Simulation summary

## the reaction cyclo[C(C)CCHCHCHCH]* + O* → cyclo[C(C)CCCHCHCH]* + OH* on Ru(10-15)
harmonic transition-state theory on rev-vdW-DF2 results
remark: this method missed its lab check on barriers
log10 of the forward rate constant in s⁻¹ (200 °C, per site at unit coverages): -4.3
log10 of the forward rate constant in s⁻¹ (300 °C, per site at unit coverages): -1.2
log10 of the forward rate constant in s⁻¹ (400 °C, per site at unit coverages): 0.9
log10 of the backward rate constant in s⁻¹ (300 °C, per site at unit coverages): 4.7

## surface reaction MoCl4(ads) + Al(ads) → MoCl3(ads) + AlCl(ads) on Mo(110)
harmonic transition-state theory on optB88-vdW//rev-vdW-DF2 results
remark: the same calculation in rev-vdW-DF2 missed its lab check on barriers; the saddle is only one stage's, and another may be higher; DFT didn't follow the whole path
log10 of the forward rate constant in s⁻¹ (200 °C, per site at unit coverages): 7.2
log10 of the forward rate constant in s⁻¹ (300 °C, per site at unit coverages): 8.3
log10 of the forward rate constant in s⁻¹ (400 °C, per site at unit coverages): 9.0
log10 of the backward rate constant in s⁻¹ (300 °C, per site at unit coverages): 12.2